Simulation summary

formula & symmetry & case & method & remark & quadrupole coupling eQVzz/h of ¹¹B [MHz] & net spin on the atom (in its Voronoi cell) [electrons] \\
\hline
cubic boron nitride & F-43m & Mg–H defect pair (Mg$_{B}$–H$_{i}$), charge -1, spin 1/2, about C3v symmetry, nucleus: B with 4 N at 1.51 to 1.61 Å and 1 H at 1.61 Å, 1.61 Å from the atom with the most spin, mean of 3 alike & r2SCAN on HSE06 geometries & this charge is never the stable one & -0.67 & 0.001 \\